First-principles data

Calculations on Ta₃W₂CN₄ (P3m1, #156) with rVV10 yield a density of states within about 0.2 eV of the Fermi energy of 0.247 states/eV per atom.
Calculations on LaYCu₂O₄ (P-3m1, #164) with PBEsol yield a lowest ω_opt(Γ) (< 0 if imaginary) of 33.24 cm-1.